Calculated properties

NaIn2BiI6 (space group R3, #146); HISS; elastic Debye temperature 77.95 K
IrPd (space group P-6m2); DFT (PBEsol); elastic Debye temperature 310.4 K
Ta5Pt (space group C2/m, #12); HSE06 hybrid DFT; elastic Debye temperature 287.9 K
NbVW (space group P3m1, #156); DFT (PBEsol); elastic Debye temperature 292.2 K
CsRb3Se2 (space group P-4m2, #115); DFT (PBEsol); elastic Debye temperature 127.8 K
HfTi2Fe3Al6 (space group Imm2, #44); DFT (PBEsol); elastic Debye temperature 438.6 K
ScIn3GaN5 (space group R3m); DFT (PBEsol); elastic Debye temperature 405.4 K
Sb2ScAlO6 (space group R3m, #160); DFT (PBEsol); elastic Debye temperature 396.6 K
La3SbTe2 (space group Immm); DFT (PBEsol); elastic Debye temperature 217.4 K
TaZnAl2 (space group I-4m2, #119); HISS; elastic Debye temperature 459.7 K
PtCu2Ga (space group P4/mmm, #123); HSE06 hybrid DFT; elastic Debye temperature 285.5 K
Cu2ZnI4 (space group P-42m, #111); DFT-LDA; elastic Debye temperature 178.3 K
CoAl2 (space group P4/mmm, #123); SevenNet-l3i5 (machine-learned potential); elastic Debye temperature 542.0 K
ZrAlC2 (space group P4/mmm); r2SCAN meta-GGA; elastic Debye temperature 676.7 K
LiYSSe (space group R3m, #160); DFT (PBEsol); elastic Debye temperature 321.2 K
WPt (space group P4/nmm); HSEsol; elastic Debye temperature 310.3 K
NbNi (space group P4/mmm, #123); DFT (PBEsol); elastic Debye temperature 346.2 K
Li2BaHfO4 (space group I-42m, #121); PBEsol+U; elastic Debye temperature 309.1 K
In2BPSb2 (space group I-4m2, #119); DFT (PBEsol); elastic Debye temperature 256.3 K
Ba2MgSe2Cl2 (space group I4/mmm, #139); DFT (PBEsol); elastic Debye temperature 183.7 K
Ti2HfMoC4 (space group P2/m, #10); DFT (PBEsol); elastic Debye temperature 746.5 K
InBN2 (space group P-4m2, #115); DFT-LDA; elastic Debye temperature 668.1 K
Ba2TeSe2S (space group P1, #1); MACE-MPA-0 (machine-learned potential); elastic Debye temperature 136.6 K
Ag2ZnIn (space group R3m, #160); DFT (PBEsol); elastic Debye temperature 157.1 K
Au2AgSn (space group I-4m2, #119); DFT (PBEsol); elastic Debye temperature 147.7 K
SrLaAgSe3 (space group C2/m, #12); DFT (PBEsol); elastic Debye temperature 220.2 K
ZnInGaS3Te (space group P1, #1); PET-OMAD-S+D3(BJ) (machine-learned potential); elastic Debye temperature 254.3 K
Cs2AuF (space group R-3m, #166); vdW-DF2; elastic Debye temperature 115.9 K
NaScCu2Cl6 (space group R-3, #148); MACE-MPA-0 (machine-learned potential); elastic Debye temperature 211.7 K
NaTlCu2Te2 (space group P-3m1, #164); DFT (PBEsol); elastic Debye temperature 185.8 K
Sc2NiTl (space group P4/mmm); HSE06 hybrid DFT; elastic Debye temperature 289.4 K
HgSnSe (space group Cmme, #67); rVV10; elastic Debye temperature 133.2 K